Simulation summary

crystal, space group, system, theory, HSE06+D4 adsorption energy of hydrogen [eV], adsorption energy E_ads of CO calculated using HSE06 with the D4 dispersion correction [eV], E_ads(H) − E_ads(CO) (HSE06+D4) [eV]
PdSn, Pnma, (101) surface, the study of adsorption in HSE06+D4 (starting from r2SCAN's structures), -0.15, -0.88, 0.74